## 3R-LaCuO₂, Mo_La, substituted fraction x = 1/13
GGA-PBEsol results
substitutional energy: 6.25 eV

## B1 lead(II) selenide, Y_Pb, substituted fraction x = 1/16
PET-OMat-S (machine-learned potential) results
substitutional energy: -2.93 eV

## Cd₃Hg₃Se₂Te₄ in No. 1, As_Te (4-fold site), substituted fraction x = 1/8
GGA-PBEsol results
cell length a: 4.331 Å
lattice parameter b: 7.666 Å
lattice parameter c: 10.88 Å
mean distance between the dopant and its 4 nearest neighbours: 2.641 Å
relative change in mean atomic volume: -1.850 %

## SrMnTeO₆ in No. 149, neutral Mnᵢ, 27 atoms per supercell, pure elements as reference
GGA-PBEsol results
formation energy E_f: 1.68 eV

## InGa₆As₇ in No. 119, neutral In_Ga (site 3 of 3), 28 atoms per supercell, pure elements as reference
PBEsol+D3 results
remark: doubtful: it includes the strain energy of another functional's geometry
formation energy E_f: 0.34 eV

## WRuNi₂ in No. 123, neutral Hᵢ, simulation box of 32 atoms
HISS results
DOS within ~0.4 eV of E_F: 0.497 states/eV per atom

## Sn₄Si₂Ge₅N in No. 38, large pair separation
HSE12 results
DOS within ~0.4 eV of E_F: 0.066 states/eV per atom

## Mn₅ZnGa₄ in No. 123
GGA-PBEsol results
C33: 176.9 GPa
C44: 106.5 GPa
maximum spin magnetic moment on a single atom: 2.517 Bohr magnetons
Poisson's ratio (Voigt–Reuss–Hill average): 0.273
polycrystalline longitudinal sound velocity: 5.549 km/s
S-wave velocity of the polycrystalline material: 3.101 km/s

## MoRu₂Ni₂ in No. 107, Pb_Mo, substituted fraction x = 1/5
r²SCAN results
substitutional energy: 1.78 eV

## BaRuAs in No. 129
PBEsol+DMFT results
highest long-lived on-site d-electron moment in the paramagnetic (PM) phase: 0.075 Bohr magnetons
largest instantaneous d-shell magnetic moment: 1.452 Bohr magnetons
quasiparticle mass enhancement: 1.062

## Si₄CGe₃ (100) surface in No. 121, 13.1 Å thick layer
r²SCAN+SOC results
remark: doubtful: it includes the strain energy of another functional's geometry
surface energy: 1.53 J/m²

## Ti6In2N in P-3m1, neutral O interstitial, 27-atom cell
HSE results
DOS within ~0.4 eV of E_F: 0.677 states/eV per atom

## A15 V3Pd in Pm-3n, Ga substituting for V, 1 in 24
HSE results
DOS within ~0.4 eV of E_F: 0.767 states/eV per atom

## InAl2P2As in P63mc, Si substituting for As, 1 in 8
r²SCAN results
remark: doubtful: the moment doesn't fit the electron count, so bands are partly filled on this k-mesh
total spin magnetic moment of the cell: 0.555 Bohr magnetons
maximum spin magnetic moment on a single atom: 0.125 Bohr magnetons

## V4Cr5 in I4/mmm, (110) surface, 18.3 Å film
LDA results
DOS within ~0.2 eV of E_F: 0.861 states/eV per atom

## CrPt₇ in No. 225
r²SCAN results
DOS within ~0.4 eV of E_F: 1.233 states/eV per atom
spin polarization near the Fermi level: 23.70 %
maximum spin magnetic moment on a single atom: 3.455 Bohr magnetons

## orthorhombic perovskite scandium aluminate (100) surface, 5.2 Å thick layer
r²SCAN results
ionization potential: 6.16 eV

## Zr3Sn, (001) film, about 10 Å thick, with Ge for the outermost Sn
r²SCAN results
DOS within ~0.2 eV of E_F: 1.188 states/eV per atom

## Hf₂AuSi₂ in No. 127
r²SCAN results
ρ_calc: 12.07 g/cm³
average nearest-neighbor distance ⟨d_NN⟩: 2.523 Å
cell length a: 6.605 Å
lattice parameter c: 3.850 Å
average distance from Au to its 4 nearest neighbors: 2.616 Å

## MgCdZnTe₃ (010) surface in No. 44, 8.9 Å thick layer
GGA-PBEsol results
E_vac − E_CBM: 3.62 eV

## 2H-elemental silver, Na_Ag, substituted fraction x = 1/36
r²SCAN+SOC results
substitutional energy: 0.06 eV

## CaMg₅As₄ (112̄0) surface in No. 164, 8.6 Å thick layer
PBEsol+D3(BJ) results
E_vac − E_CBM: 3.57 eV

## Hf₂Ni₄ZnIn (101̄0) surface in No. 164, 3.6 Å thick layer
GGA-PBEsol results
vacuum work function: 3.92 eV

## NaY₂AgSe₄ in No. 10, neutral V_Y (site 1 of 2), simulation box of 32 atoms
r²SCAN results
total spin magnetic moment of the cell: 0.957 Bohr magnetons
maximum spin magnetic moment on a single atom: 0.154 Bohr magnetons